Simulation summary

Within DFT (r2SCAN), Sc2SnSe (Pmmn) is found to have a 450 nm reflectance of 43 %, a 550 nm reflectance of 46 %, a 633 nm reflectance of 47 % and a 650 nm reflectance of 47 %.